LAK on r2SCAN geometries run on amorphous InGaZnO4 cooled from the melt at 3 K/ps, O atom (bonded to 2 In, 1 Ga and 1 Zn at 1.84 to 2.34 Å), defect-free, quenched sample 4 (remark: such values missed their lab check; a learned potential made the glass; the sign means little, as η is near 1) finished: quadrupole coupling C_Q of ¹⁷O = -2.13 MHz